First-principles data

With r2SCAN+rVV10, we obtain for the reaction N-SiH(NH2)2* + NH3 → N-Si(NH2)3* + H2 (co-reactant's ligand exchange; following N-H* + SiH2Cl2 → N-SiH2Cl* + HCl and then N-SiH2Cl* + NH3 → N-SiH2(NH2)* + HCl and then N-SiH2(NH2)* + NH3 → N-SiH(NH2)2* + H2; the grafted Si is bonded to one NH of the surface) on (0001) surface of β-Si3N4 covered with NH2 (6.0 nm⁻²) and NH (6.0 nm⁻²) (lateral cell size 1.50 nm²) (remark: not checked against measurements) an adsorption energy before reaction (negative if bound) of -0.39 eV, a reaction energy (from the separated reactants to the separated products) of -0.50 eV, a reaction energy (from the separated reactants to the separated products, at the best site found) of -0.56 eV, a reaction energy (from the separated reactants to the adsorbed products, before desorption) of -0.57 eV and a desorption energy of the gaseous product of 0.08 eV. With r2SCAN+rVV10, we obtain for the reaction O-H* + AlCl3 → O-AlCl2* + HCl (first ligand exchange) on hydroxylated α-Al2O3(0001), with 5.1 terminal OH and 5.1 bridging OH per nm² (lateral cell size 1.37 nm²) (remark: not checked against measurements; includes a rearrangement of the surface; other bonds change too) an adsorption energy before reaction (negative if bound) of -2.71 eV.